Formula  System  Method  Remark  Result
Al substituting for Ni at the coincidence interface of NiAl(110) with two sheets of graphene  9:20 surface-cell matching with a 30° twist, graphene strained in plane by 0.8% and -1.2%, one antisite per 1.04 nm²  r2SCAN+rVV10  not checked against measurements; an idealized interface, with no sites tried inside the graphene  free-surface segregation energy of an antisite atom from a substitutional site in bulk NiAl to the NiAl fracture surface (negative if bound) -1.29 eV
Al in place of an interfacial Ni atom in the NiAl(110)/Ru(0001) coincidence cell  1 antisite per 0.93 nm², 8:15 surface-cell coincidence, twist 30°, Ru strain -0.2% and -2.2%  r²SCAN  not checked against measurements; an idealized interface, with no sites tried inside the Ru; the conductor would break within itself first  free-surface segregation energy from a substitutional site in bulk NiAl (negative if bound) (antisite atom on the Ru fracture surface) -1.00 eV
Ni_Al substitutional defect at the coincidence-site interface of NiAl(110) and cubic (3C) SiC(111) with Si termination  Γ = 1/1.16 nm⁻² (antisite atoms), 10:14 surface-cell registry, azimuthal rotation 10.9°, SiC strained 1.4% and -0.6%  r²SCAN  not checked against measurements; an idealized interface, with no sites tried inside the SiC  free-surface segregation energy of an antisite atom from a substitutional site in bulk NiAl to the NiAl fracture surface (negative if bound) -0.02 eV
aluminum substituted for nickel at the coincidence interface of NiAl(110) and oxygen-terminated alpha-quartz SiO2(0001)  Γ = 1/1.74 nm⁻² (antisite atoms), 15:8 surface-cell registry, azimuthal rotation 30°, SiO2 strained 2.9% and 0.8%  r²SCAN  not checked against measurements; an idealized interface, with no sites tried inside the SiO2; the partner has distorted; the conductor would break within itself first; the fracture surfaces are metastable; the bare oxygen-rich face may have a lower form  free-surface segregation energy of an antisite atom from a substitutional site in bulk NiAl to the NiAl fracture surface (negative if bound) -3.08 eV
Cl substituting for Al at the coincidence interface of NiAl(110) with bcc Ta(110)  one solute atom per 0.70 nm², matched at 2:3 surface cells, rotated by 0°, Ta strained by 0.1% and 0.1%  r²SCAN  not checked against measurements; an idealized interface, with no sites tried inside the Ta; the conductor would break within itself first  ΔE_FS of a substitutional solute, bulk NiAl site to NiAl fracture surface (negative if bound) -3.93 eV